Simulation summary

compound	symmetry	method	result
triclinic CrH$_{16}$C$_8$O$_2$Br$_2$	P-1, no. 2	r2SCAN+rVV10	electron mass (at 19° from c) 7.3 m_e; electron mass (at 18° from the normal to the bc plane) 11 m_e
olivine-type lithium lutetium silicate	-	r²SCAN	mean electron effective mass 0.53 electron masses